DFT results

Compound  Symmetry  Functional  Remark  Result
rhombohedral Al3Ga2InAs6  R3  LDA  -  ΔHf -0.36 eV/atom
triclinic C18H10O4  P-1  PBEsol  doubtful  conduction-band effective mass 1.48 m_0
rhombohedral VAuO3  R-3  r2SCAN  -  volume per atom 12.1 Å^3/atom
trigonal Ga3BN2P2  P3m1  r2SCAN  -  mass density 4.717 g/cc; mean nearest-neighbour distance 1.924 Å; a-axis length 3.342 Å; lattice parameter c 11.28 Å; d_avg (Ga site to first-shell neighbours) 2.015 Å